Formula, Space group, Method, Remark, Pugh's ratio B/G, Speed of longitudinal sound waves [km s⁻¹], Sound velocity v_T (shear mode) [km s⁻¹], Average sound speed v_avg [km s⁻¹], Debye temp. [K], Amorphous limit of the lattice thermal conductivity [W/m-K]
V2O5, P-1, r²SCAN, -, 2.41, 5.18, 2.68, 3.00, 373, 1.0
monoclinic erbium trichloride, C2/m, r2SCAN+rVV10, -, 1.98, 2.43, 1.33, 1.49, 144, 0.30
hexagonal Pd6AuIn, P-6m2, r²SCAN, "metallic, and in good metals electrons carry most of the heat", 4.82, 4.14, 1.67, 1.89, 224, 0.66
orthorhombic C5H7N3, P2_12_12_1, r2SCAN+rVV10, -, 2.07, 4.46, 2.41, 2.69, 398, 1.3